DFT results

SrCu2SiS4 [I-42m] | PET-OMAD-S (machine-learned potential) | G_VRH: 21.35 GPa | isotropic Young's modulus in the Voigt–Reuss–Hill (VRH) scheme: 57.46 GPa | C11: 117.5 GPa | C12: 71.49 GPa | C13: 54.16 GPa | C33: 52.47 GPa